DFT results

According to SevenNet-l3i5 (machine-learned potential), MnAg2N2 (space group P-3m1) has a C11 of 201.5 GPa, a C12 of 82.80 GPa, a C13 of 53.93 GPa, a C33 of 173.0 GPa and a C44 of -42.80 GPa.

At the MACE-MPA-0 (machine-learned potential) level, KSe3Cl (space group R3m) shows a C11 of 3.71 GPa, a C12 of 49.46 GPa, a C13 of 2.85 GPa, a C33 of 23.85 GPa and a C44 of -13.47 GPa.

At the SevenNet-0 (machine-learned potential) level, CsCl-type RhFe shows a C11 of 197.3 GPa, a C12 of 217.7 GPa and a C44 of 76.41 GPa.

At the MACE-MPA-0 (machine-learned potential) level, Na2BaSnO4 (space group P-6m2) shows a C11 of -12.21 GPa, a C12 of 145.0 GPa, a C13 of 18.95 GPa, a C33 of 114.4 GPa and a C44 of 28.42 GPa.

At the DFT-PBEsol level, HfSi5C6 (space group P3m1) (remark: doubtful: the cell is unstable against strain in DFT) shows a C11 of 404.5 GPa, a C12 of 112.5 GPa, a C13 of 79.92 GPa, a C33 of 469.4 GPa and a C44 of -2178 GPa.

At the PET-MAD-S 1.6 (machine-learned potential) level, Hg3Na (space group Pm-3m) (with the lattice vectors of NaPb3) shows a C11 of 7.66 GPa, a C12 of 7.86 GPa and a C44 of 2.91 GPa.

At the DFT (LDA) level, NaBr2F (space group P4/mmm) (remark: doubtful: the cell is unstable against strain in DFT) shows a C11 of 66.52 GPa, a C12 of 0.18 GPa, a C13 of 9.69 GPa, a C33 of 141.4 GPa and a C44 of -9.04 GPa.

According to EAM (force field), Ag (space group Im-3m) has a C11 of 94.32 GPa, a C12 of 102.1 GPa and a C44 of 55.37 GPa.

At the DFT-PBE level, CsCl-type RuTa (remark: doubtful: the cell is unstable against strain in DFT) shows a C11 of 133.2 GPa, a C12 of 313.5 GPa and a C44 of 84.43 GPa.

At the SevenNet-0 (machine-learned potential) level, Y3KS3TeSe (space group P-6) shows a C11 of 34.53 GPa, a C12 of 42.24 GPa, a C13 of 14.41 GPa, a C33 of 44.55 GPa and a C44 of 3.78 GPa.

At the PET-OMat-S (machine-learned potential) level, In4N3Sb (space group P3m1) (remark: doubtful: the cell is unstable against strain in DFT) shows a C11 of 123.0 GPa, a C12 of 61.39 GPa, a C13 of 28.87 GPa, a C33 of 76.02 GPa and a C44 of -12.60 GPa.

According to DFT-r2SCAN, IrY (space group Pm-3m) (with the lattice vectors of LuIr) (remark: doubtful: differences from other cells or methods may come from unequal k-meshes, smearings or other settings) has a C11 of 57.47 GPa and a C12 of 249.3 GPa.

According to SevenNet-l3i5 (machine-learned potential), NiMo6Te8 (space group R-3) has a C11 of 47.11 GPa, a C12 of 37.11 GPa, a C13 of 43.53 GPa, a C33 of 124.2 GPa and a C44 of 14.58 GPa.

At the MACE-MPA-0 (machine-learned potential) level, CuMg6S7 (space group R-3m) shows a C11 of 90.77 GPa, a C12 of 85.86 GPa, a C13 of 43.12 GPa, a C33 of 132.1 GPa and a C44 of -40.37 GPa.

According to SevenNet-0 (machine-learned potential), In2Ag2AuNi (space group P3m1) has a C11 of 101.8 GPa, a C12 of 95.56 GPa, a C13 of 77.23 GPa, a C33 of 92.86 GPa and a C44 of -1.96 GPa.

At the DFT-PBEsol level, ordered Na0.5Li0.5O (space group P6_3/mmc) (remark: doubtful: the cell is unstable against strain in DFT) shows a C11 of 25.39 GPa, a C12 of 163.2 GPa, a C13 of 12.72 GPa, a C33 of 95.69 GPa and a C44 of 14.52 GPa.

At the PET-MAD-S 1.6 (machine-learned potential) level, GaInSeTe (space group P3m1) shows a C11 of 35.01 GPa, a C12 of 58.59 GPa, a C13 of 9.39 GPa, a C33 of 39.94 GPa and a C44 of 7.29 GPa.

At the PET-OMat-S (machine-learned potential) level, HfPbH6 (space group R-3m) shows a C11 of 155.5 GPa, a C12 of 75.26 GPa, a C13 of 45.44 GPa, a C33 of 64.93 GPa and a C44 of -20.94 GPa.

At the MACE-MPA-0 (machine-learned potential) level, W4C3 (space group R-3m) shows a C11 of 450.1 GPa, a C12 of 234.2 GPa, a C13 of 285.7 GPa, a C33 of 490.1 GPa and a C44 of -13.47 GPa.

At the MACE-MPA-0 (machine-learned potential) level, NiAu2Sn (space group F-43m) shows a C11 of 114.0 GPa, a C12 of 126.0 GPa and a C44 of 21.26 GPa.

According to PET-OMAD-S (machine-learned potential), LaTe (space group Fm-3m) (with the lattice vectors of LaSe) has a C11 of 342.2 GPa, a C12 of 43.25 GPa and a C44 of -2.93 GPa.

According to PET-OMat-S (machine-learned potential), TlRbH2 (space group P4/mmm) has a C11 of 46.82 GPa, a C12 of 4.54 GPa, a C13 of 1.18 GPa, a C33 of 57.00 GPa and a C44 of 0.07 GPa.

At the SevenNet-0 (machine-learned potential) level, AlB3N2As2 (space group P3m1) shows a C11 of -554.2 GPa, a C12 of 933.3 GPa, a C13 of 92.72 GPa, a C33 of 324.9 GPa and a C44 of 9.20 GPa.

At the DFT (LDA) level, NbTaC (space group P-3m1) (remark: doubtful) shows a C11 of 447.7 GPa, a C12 of 199.0 GPa, a C13 of 153.6 GPa, a C33 of 448.2 GPa and a C44 of 2.91 GPa.